Q: What does GGA-PBEsol give for Al,Ta-codoped polar orthorhombic ZrO$_{2}$ (Pca2₁) with 6.25% Al and 6.25% Ta on the cation sites (zero pressure, single Zr$_{28}$Al$_{2}$Ta$_{2}$O$_{64}$ SQS realization, uniform (no nucleation or domain walls) switching through the tetragonal phase) (remark: not checked against measurements)?
A: The switching barrier is 29.7 meV per formula unit, the energy of the reversed state relative to the start, with the dopants left in place is 3.0 meV per formula unit and the spontaneous polarization (half the charge switched along c) is 48.7 μC/cm².